Simulation summary

crystal & space group & functional & remark & result \\
\hline
AlPt$_3$Mg$_2$ & P4/mmm, tetragonal & PBE & - & volume 15.5 Å³/atom \\
LiCuBF$_6$ & C2/m, monoclinic & r²SCAN & the magnetic order is undecided & net moment 0.11 μB/atom \\
WRbBr$_6$ & C2/c, monoclinic & r2SCAN+U+rVV10 & - & calculated least direct gap 0.92 eV \\
V$_4$Na$_3$O$_8$ & Pmm2, orthorhombic & r²SCAN & - & largest atomic moment 1.34 μB; magnetisation 0.50 T; size of the spin polarisation at Fermi level 100 %; lead of parallel spins over the best other order 0.0 meV per magnetic atom \\
BeLiSi$_3$N$_5$ & P2$_1$, monoclinic & PBE & - & net moment 0.00 μB/atom \\
Ta2B & I4/mcm & PBE & - & energy of formation -0.54 eV/atom \\
NbTiC$_2$ & R$\bar{3}$m, rhombohedral & r²SCAN & - & energy of formation -0.82 eV/atom \\
Al$_2$EuCeO$_6$ & P4/mmm, tetragonal & PBE & - & largest atomic moment 6.43 μB; magnetisation 0.76 T; size of the spin polarisation at Fermi level 100 %; lead of parallel spins over the best other order 6 meV per magnetic atom \\
BaBiF5 & P4/nmm & HSE06 & - & calculated least direct gap 6.61 eV \\
CuI$_3$O$_9$ & P6$_3$, hexagonal & r2SCAN+rVV10 & - & net moment 0.15 μB/atom \\
Na3Nb3O6(BO3)2 & Cc & DD-r2SCANH with spin-orbit coupling & - & calculated band gap 5.58 eV \\
Bi$_2$TeI & R$\bar{3}$m, rhombohedral & r2SCAN+rVV10 & - & density 7.32 g/cm³; energy above competing phases 20 meV/atom; cohesive energy 2.55 eV/atom \\